| Crystal | Symmetry | Case | Method | Br vibrational energy ħω (lowest of three modes, frozen host lattice) [meV] | Intermediate ħω of the three localized Br modes in a rigid host lattice [meV] | Highest vibrational mode energy ħω of Br (host atoms fixed) [meV] |
|---|---|---|---|---|---|---|
| CoSi | P2₁3, #198 | Br bound to the Co vacancy, Br with 7 Si and 6 Co neighbors | DFT-r2SCAN | 16 | 16 | 27 |